r2SCAN run on BaAuIn (P-62m) finished: Bader partial charge averaged over Ba sites = 1.24 e, Bader partial charge averaged over Au sites = -1.17 e, Bader partial charge averaged over In sites = -0.07 e
r2SCAN run on Mg4ScNb3N8 (R-3m) finished: width of the hyperbolic region = 0.28 eV, mean imaginary part of the interband dielectric function from 800 to 2500 nm = 2.7
HSE06 run on NiPuBr6 (C2/m) finished: largest magnitude of the magnetisation integrated over one Pu-centred atomic sphere = 4.14 μ_B, largest magnitude of the magnetisation integrated over one Ni-centred atomic sphere = 1.65 μ_B
r2SCAN run on TiSiAs (P4/nmm) finished: ε″ (interband, 3 eV) = 24, ε″ (interband, 5 eV) = 16
r2SCAN+rVV10 run on YSe3 (C2) finished: K/G = 2.39, longitudinal sound velocity = 3.30 km s⁻¹, speed of sound (transverse waves) = 1.71 km s⁻¹, average sound velocity = 1.92 km s⁻¹, Debye temperature T_D = 189 K, lower limit of lattice thermal conductivity = 0.41 W/mK
r2SCAN+rVV10 run on Cs4Np3VS8 (R-3m) finished: abs(m_spin) on Np (SOC) = 3.30 μ_B, abs(m_spin) on V (SOC) = 2.48 μ_B, total spin magnetic moment with spin-orbit coupling = 13.60 μB per formula unit
HSE06 run on KNaNpBr6 (P-31c) finished: calculated smallest direct band-gap energy E_g,dir = 3.08 eV
r2SCAN run on PrMg2Cu9 (P6_3/mmc) finished: number of electrons in occupied 5d states per Pr atom = 2.7, occupied Pr 5d band centre relative to E_F = -2.80 eV, number of electrons in occupied 3d states per Cu atom = 9.8, occupied Cu 3d band centre relative to E_F = -3.16 eV
r2SCAN+rVV10 run on Rb2AuInBr6 (P1) finished: number of electrons in occupied 4p states per Rb atom = 6.0, Rb 4p-band center vs. VBM (occupied states) = -9.51 eV, number of electrons in occupied 5d states per Au atom = 9.7, Au 5d-band center vs. VBM (occupied states) = -1.99 eV, number of electrons in occupied 5s states per In atom = 0.9, In 5s-band center vs. VBM (occupied states) = -5.70 eV
r2SCAN+rVV10 run on YGa3Br6 (P2_1/c) finished: nearest-neighbour Y–Br distance = 2.79 Å, nearest-neighbour Ga–Br distance = 2.90 Å
r2SCAN run on Mg2Pd3In3 (P6_3/mcm) finished: bare plasma frequency ω_pl = 4.65 eV, rms Fermi velocity ⟨v_F²⟩^(1/2) = 8.81 ×10⁵ m/s, product of resistivity and mean free path = 21.1 ×10⁻¹⁶ Ω m², lowest Drude plasma frequency = 4.63 eV, largest principal value of ω_p = 4.70 eV, resistivity scaling figure of merit ρλ for the best axis = 18.8 ×10⁻¹⁶ Ω m²
r2SCAN run on CrGa (R-3m) finished: ΔH_f = -0.07 eV per atom
r2SCAN+U+rVV10 run on CsCuCl2F (I4/mmm) finished: volume per atom = 23.2 Å³/atom
r2SCAN+U run on BaUMoO6 (C2/c) finished: ΔH_f = -2.88 eV per atom
r2SCAN run on Na4PtSc3O8 (C2/m) finished: volume per atom = 11.7 Å³/atom
r2SCAN run on ThP2 (Pnma) finished: number of electrons in occupied 6d states per Th atom = 2.6, number of electrons in occupied 5f states per Th atom = 0.6, occupied Th 5f band centre relative to E_F = -1.73 eV, number of electrons in occupied 3p states per P atom = 3.5, occupied P 3p band centre relative to E_F = -2.56 eV
r2SCAN+rVV10 run on CsKAu2Se2 (Amm2) finished: conduction-band density-of-states effective mass = 0.75 m_e, N_c at 300 K = 1.6e+19 cm⁻³, energy difference between the first and second conduction bands = 0.21 eV, hole effective mass m_p* = 0.94 m_e, hole DOS effective mass = 1.0 m_e, N_v at 300 K = 2.6e+19 cm⁻³
r2SCAN run on CaMgPt2Al (I-4m2) finished: magnitude of e²qQ/h at the Mg site = 2.78 MHz, highest nuclear quadrupole resonance frequency of magnesium = 0.834 MHz, V_zz at the Al nucleus = 0.28 ×10²¹ V/m², EFG asymmetry (Al) = 0.00, magnitude of e²qQ/h at the Al site = 1.01 MHz, highest nuclear quadrupole resonance frequency of aluminum = 0.302 MHz
r2SCAN+rVV10 run on SrIn2As (Amm2) finished: intensity reflection coefficient at 450 nm = 55 %, intensity reflection coefficient at 550 nm = 52 %, intensity reflection coefficient at 633 nm = 51 %, intensity reflection coefficient at 650 nm = 51 %
r2SCAN run on VRu3 (P6_3/mmc) finished: bare plasma frequency ω_pl = 5.44 eV, rms Fermi velocity ⟨v_F²⟩^(1/2) = 3.54 ×10⁵ m/s, product of resistivity and mean free path = 6.62 ×10⁻¹⁶ Ω m², lowest Drude plasma frequency = 4.75 eV, largest principal value of ω_p = 6.59 eV, resistivity scaling figure of merit ρλ for the best axis = 4.47 ×10⁻¹⁶ Ω m²
r2SCAN run on Sc5NiPd2 (Pbam) finished: Bader partial charge averaged over Sc sites = 1.41 e, Bader partial charge averaged over Ni sites = -2.45 e, Bader partial charge averaged over Pd sites = -2.29 e
r2SCAN+rVV10 run on Ba2Cu2UTe5 (C2/m) finished: mean Bader atomic volume of barium = 28.1 Å3, mean Bader atomic volume of copper = 16.0 Å3, mean Bader atomic volume of uranium = 22.5 Å3, mean Bader atomic volume of tellurium = 40.1 Å3
r2SCAN+rVV10 run on Sr12RhBi6 (R-3) finished: N(E_F) including spin-orbit coupling = 0.25 per eV per atom
r2SCAN+rVV10 shifted to the HSE06 gap run on K5AuO2Br2 (Pbam) finished: a-axis refractive index at 589 nm = 1.79, n (E ∥ b, λ = 589 nm) = 1.80, RI at 589 nm (along c) = 1.75